## gas-phase dissociation Rh(acac)(C2H4)⁻ → Rh(C2H4) + acac⁻, acac: acetylacetonato
ωB97M-V//ωB97X-D3(BJ) results
remark: not checked against measurements
ΔE of dissociation at 0 K: 1.71 eV

## gaseous BMe2(CH2tBu)
PBE0-D3(BJ) results
shortest center-to-ligand B-C distance: 1.570 Å
d_max(B-C), center to ligand: 1.574 Å
intrinsic atomic orbital charge on the central B: 0.38 e
q(B) of the central atom from Bader analysis: 2.00 e

## bare Cu(111), tricarbonyl(2,3-dimethylbutadiene)ruthenium adsorbed on a full inhibitor layer of acetic acid (bound by AcOH → C2H3O2* + ½ H2; 6.7 per nm²), less one molecule per cell,, 1.48 nm² cell
r²SCAN+rVV10 results
remark: the inhibitors move aside, over an unknown barrier
nearest molecule-to-inhibitor H-H distance: 2.08 Å
precursor Ru height relative to the top of the undisturbed layer (highest heavy atom): 2.8 Å
net Bader charge on the adsorbed molecule: 0.00 e

## amorphous multicomponent oxide with In, Ga and Zn cations in a mole ratio of 2:3:1, In atom (bonded to 6 O; 3.87 Å from the defect) at interstitial H (charge -1; as H on metal; nearest metals Ga at 1.8 Å, In at 2.0 Å, Ga at 2.8 Å, Ga at 3.0 Å and Ga at 3.2 Å)
r2SCAN results
remark: not checked against measurements; a learned potential made the glass; usually not the lowest form at this charge; without the cell's charged background, about 0.2 eV higher per unit of positive charge; with the core hole its sign may differ
initial-state In 1s core-level binding energy shift relative to the In average in the defect-free film: -0.41 eV
initial-state indium 1s core-electron binding energy minus that of the same atom without the defect: 0.05 eV

## 4H-SiC (P63mc) doped with 3.8×10²⁰ cm⁻³ Ge (0.781% of the C sublattice), periodic array of neutral dopants, site beside 4 Si (quasi-cubic), at the undoped r2SCAN lattice, site symmetry 3m, no spin-orbit coupling
LAK on r²SCAN geometries results
remark: not checked against measurements; another form is close in energy, and other methods may prefer it; the valence band edge is ill-defined
calculated mean energy of the in-gap impurity band above the valence band maximum: 0.20 eV
calculated energy of the in-gap impurity band bottom with respect to the valence band edge: 0.06 eV
calculated top of the impurity band in the band gap, measured from the valence band maximum: 0.45 eV
occupancy of the in-gap impurity band: 100 %
fraction of the in-gap impurity band localized on Ge: 24 %
projection of the in-gap impurity band onto the atoms adjacent to Ge: 17 %

## isolated K⁰–Y⁰ atom pair, lowest electronic state found, relative to the separate atoms
scalar-relativistic r²SCAN results
remark: not checked against measurements
interaction potential at an internuclear distance of 0.25 Å: 8046.0 eV
interaction potential at an internuclear distance of 0.3 Å: 5285.2 eV
interaction potential at an internuclear distance of 0.35 Å: 3686.3 eV
interaction potential at an internuclear distance of 0.4 Å: 2598.6 eV
interaction potential at an internuclear distance of 0.45 Å: 1843.3 eV
interaction potential at an internuclear distance of 0.5 Å: 1348.5 eV

## reaction Co(CH2CHCH2)(CO)3(g) + 2 SiHCl3(g) + 1/2 H2(g) → CoSi(s) + SiCl4(g) + 3/2 C2H4(g) + 3 CO(g) + 2 HCl(g)
RPBE//rev-vdW-DF2 results
remark: this method missed its lab check, putting depositions too far uphill
reaction energy (electronic): 2.60 eV
reaction free energy at 200 °C with each gas at 1 bar: -0.19 eV
reaction free energy at 300 °C with each gas at 1 bar: -0.73 eV
reaction free energy at 400 °C with each gas at 1 bar: -1.26 eV

## gas-phase reaction TiBr4 + HF → TiFBr3 + HBr
PBE0-D3(BJ) results
remark: not checked against measurements; the barrier from the reactants' complex may be much higher
one-step barrier height in enthalpy at 298 K with respect to the free reactants: 31.4 kJ/mol
single-step activation entropy from isolated reactants at T = 298 K, p = 1 bar: -126 J/(mol K)

## 3C-carborundum [F4̄3m, No. 216], Ta replacing Si (TaSi), charge +1
r2SCAN results
d_Ta–C (4 nearest C): 2.02 Å
stretching force constant between tantalum and each of its 4 nearest carbon atoms: 17.5 eV/Å²

## the gas-phase dissociation Cu(acac)(OH2) → Cu(OH2) + acac, acac: acetylacetonato
PBE0-D3(BJ)//ωB97X-D3(BJ) results
remark: not checked against measurements
ΔE_diss(0 K): 3.73 eV

## gaseous Fe(CO)2(NO)⁺, cation of: dicarbonyl(nitrosyl)iron
ωB97M-V//ωB97X-D3(BJ) results
remark: spin-contaminated
2S+1 (ground state): 3

## lanthanum-doped wurtzite GaN (33.3% of cation sites), (0001) film at -1% biaxial strain, one quasi-random Ga32La16N48 cell
r²SCAN+rVV10 results
remark: not checked against measurements
κ_⊥ (static, perpendicular to c, fixed strain): 17.59
ε_zz (static, z ∥ c) at constant strain: 19.35

## gas-phase protolysis Ni(CH2CHCH2)Cp + HCOOH → Ni(CH2CHCH2)(HCOO) + CpH
PBE0-D3(BJ)//ωB97X-D3(BJ) results
remark: the same calculation in ωB97M-V missed its lab check on transition metals' reaction enthalpies
enthalpy change from reactants to products at 298 K: 33.8 kJ/mol

## amorphous InGaZnO4 of low density (4.75 g/cm³), O atom (neighbours Ga at 1.82 Å (which has 3 O), Zn at 1.94 Å (4 O), In at 2.07 Å (5 O); 2.84 Å from the defect) at an O vacancy (charge 0; the missing O was bonded to 2 In and 1 Ga; nearest metals In at 1.7 Å, Ga at 1.7 Å, In at 1.8 Å, Zn at 3.4 Å and In at 3.8 Å)
r²SCAN with half a core hole results
remark: such values missed their lab check; a learned potential made the glass
chemical shift of the O K absorption edge onset vs. the same atom with the defect absent: -0.84 eV
O K-edge absorption centroid shift relative to the same atom without the defect: -0.02 eV

## reaction BCl₂(NH₃)(g) + e⁻ → BCl(NH₃)⁺(g) + Cl(g) + 2e⁻
CCSD(T)//ωB97X-D3(BJ) results
remark: not checked against measurements
minimum energy thermochemically required for the reaction at 0 K: 10.87 eV

## gaseous H2S2, name: disulfane
PBE0-D3(BJ)//ωB97X-D3(BJ) results
remark: this method's mean absolute error is over its lab check's limit
electron affinity E(optimized neutral) − E(optimized anion): 0.73 eV

## beta-gallium sesquioxide [C2/m, No. 12], W replacing Ga (WGa), in its lowest form at each charge
DD-r²SCAN results
remark: not checked against measurements
lowest principal elastic dipole moment at charge +3 and E_F = E_v (positive sign: defect expands the lattice): 4.1 eV
second-largest principal value of the elastic dipole tensor P_ij at q = +3 with the Fermi level at the valence band edge (positive sign for expansion): 10.0 eV
largest eigenvalue of the defect force-dipole tensor at charge +3, with the Fermi level at the valence band edge (positive when the defect expands the lattice): 13.0 eV

## gaseous SiF2(NEtMe), name: (ethylmethylamido)difluorosilicon
ωB97X-D3(BJ) results
Hirshfeld atomic charge of Si: 0.42 e
partial charge per F atom (Hirshfeld): -0.20 e
Hirshfeld charge of the ethylmethylamido group: -0.01 e
net Hirshfeld spin population at the Si site: 0.71
Hirshfeld atomic spin population of each F: 0.07
spin population on the NMeEt fragment from Hirshfeld analysis: 0.16

## Pca2₁ ZrO₂ with 6.25% Ce on the cation sites, clamped to the polar phase's (001) plane at -2% biaxial strain, in its own lowest orientation, one quasi-random Zr30Ce2O64 cell
PBEsol results
remark: not checked against measurements
pseudocubic short-axis length: 4.976 Å
intermediate pseudocubic lattice parameter: 5.168 Å
longest edge of the pseudocubic cell: 5.295 Å

## clean Mo(110), intact adsorbed ZrCp(NMe2)3, coverage 0.89 per nm²
r²SCAN on r²SCAN+rVV10 geometries results
Φ (with adsorbate): 3.02 eV

## the second transition state in the aqueous cleavage of the Ge-O bond of GeCl(OH)2-OGeH3 (a cluster model of GeO2) by HF, 3 further explicit waters, etchant at 1 mol/L, associative path; at this point: H transfer
B3LYP-D4/C-PCM results
Ge(central)–O(leaving) bond length: 1.837 Å
imaginary frequency (absolute value): 411 cm^-1

## amorphous SiO2 with 4.1 OH per nm², reaction [C5H9O2]* + Hf(NMe2)4 → NMe2* + [C5H9O2]Hf(NMe2)3 (Hf(NMe2)4 = tetrakis(dimethylamido)hafnium) at a full inhibitor layer of pivalic acid (bound by tBuCOOH + OH* → C5H9O2* + H2O; 2.8 per nm²), less one molecule per cell,, 1.45 nm² cell
r²SCAN+rVV10 results
remark: not checked against measurements; one patch of a glass that a learned potential made; the slab has a lower form
reaction energy before product desorption, relative to the separated reactants: -1.51 eV

## polar orthorhombic (Pca21) HfO2 with Ti on 6.25% of the cation sites, (001) film at +1% biaxial strain, one quasi-random Hf30Ti2O64 cell, single domain, axis 1 the long one and 3 along the polarization as counted from fluorite
r²SCAN+rVV10 results
clamped-ion term e33^(0): 0.61 C m⁻²
ionic contribution to the piezoelectric coefficient e33: -2.69 C m⁻²
clamped-ion elastic constant C33: 448 GPa

## In₂O₃ in the amorphous state, In atom (bonded to 6 O at 2.10 to 2.27 Å), defect-free, quenched sample 2
r2SCAN results
remark: such values missed their lab check, which had only other elements; a learned potential made the glass; the sign means little, as η is near 1
¹¹⁵In C_Q: -127 MHz
quadrupole asymmetry parameter η: 0.92

## gaseous TeOF, name: fluorooxotellurium
PBE0-D3(BJ)//ωB97X-D3(BJ) results
remark: this method's mean absolute error is over its lab check's limit
electron affinity E(optimized neutral) − E(optimized anion): 1.88 eV

## AlAs, bismuth incorporated on the aluminum sublattice
HSE06 results
shortest Bi–As bond length, q = +2: 2.68 Å
Bi displacement from the ideal lattice site, charge state +2: 0.11 Å
shortest Bi–As bond length, q = +1: 2.71 Å
Bi displacement from the ideal lattice site, charge state +1: 0.03 Å
shortest Bi–As bond length, q = 0: 2.73 Å
Bi displacement from the ideal lattice site, charge state 0: 0.18 Å

## t-ZrO₂ (101) slab in vacuum (P42/nmc, 3 cation layers), indexed on a 3.6 × 3.6 × 5.2 Å cell, with 4 × (O replaced by 2 F) on each face per 45 Å² cell
LDA on r²SCAN+rVV10 geometries results
remark: not checked against measurements; it may have no barrier to the lower form; only metastable
surface energy (mean of both faces, relative to the crystal and free HF and H2O at 0 K): -0.9 J/m2
excess energy over the bulk monoclinic (P21/c) polymorph and free HF and H₂O molecules at 0 K: -369.4 meV per cation
ΔE_rxn per O exchanged for 2 F (clean-slab reference, HF consumed, H₂O formed, negative if favored): -1.634 eV
vacuum-level difference ΔE_vac between the two sides (absolute value): 0.00 eV

## wurtzite MgO with 2 Be for Mg in 16 formula units, one quasi-random cell, stress-free, space group P2/m
r²SCAN+rVV10 results
remark: not checked against measurements; the wurtzite cell's phonons weren't tested
average Mg bond length: 2.021 Å
effective coordination number (ECN) of magnesium: 4.8
average Be bond length: 1.714 Å
effective coordination number (ECN) of beryllium: 3.8

## reaction Ru(EtCp)(dmpd)* → Ru(cyclo[C(CHCH3)CHCHCHCH])(dmpd)* + H* on Ru(0001) precovered with 10.1 H per nm², 1.59 nm² cell, dmpd: 2,4-dimethylpentadienyl
rev-vdW-DF2 results
remark: this method missed its lab check on clean surfaces' barriers; the search may have missed a lower arrangement of the layer; any barrier to entering the layer is left out
transition-state energy relative to the gas-phase reactant: -0.80 eV

## amorphous Si3N4 with 4.3 NH2 and 4.3 NH per nm², reaction N-H* + Ru(tmm)(CO)3 → N-Ru(CO)3(tmm·H)* (Ru(tmm)(CO)3 = tricarbonyl(trimethylenemethane)ruthenium) at a full inhibitor layer of 2,2,6,6-tetramethyl-3,5-heptanedione (enol) (bound by Hthd + NH2* → C11H19O2* + NH3; 1.7 per nm²), 1.16 nm² cell
rev-vdW-DF2//r²SCAN+rVV10 results
remark: not checked against measurements; from a constrained structure, not a true saddle; its edge-sharing tetrahedra may be unusually reactive; one patch of a glass that a learned potential made; the slab has a lower form
E_TS relative to the separated reactants: 4.02 eV
transition-state energy relative to the adsorbed state: 4.47 eV
increase in TS energy caused by the inhibitor, relative to the uninhibited surface, each at its best site: 3.63 eV

## amorphous multicomponent oxide with In, Ga and Zn cations in a mole ratio of 3:1:2, O atom (bonded to 2 In and 2 Zn; 3.28 Å from the defect) at interstitial H (charge +1; as a hydroxyl; nearest metals In at 2.6 Å, In at 2.7 Å, In at 2.7 Å, Zn at 2.9 Å and Ga at 3.0 Å)
r2SCAN results
remark: not checked against measurements; a learned potential made the glass; the structure isn't a minimum in HSE06; without the cell's charged background, about 0.2 eV higher per unit of positive charge; with the core hole its sign may differ
initial-state O 1s core-level binding energy shift relative to the O average in the defect-free film: 0.31 eV
initial-state oxygen 1s core-electron binding energy minus that of the same atom without the defect: -0.05 eV

## gas-phase dissociation Ir(C5Me5)(C2H4)2 → Ir(C5Me5)(C2H4) + C2H4
ωB97M-V//ωB97X-D3(BJ) results
remark: not checked against measurements
ΔE_diss(0 K): 2.08 eV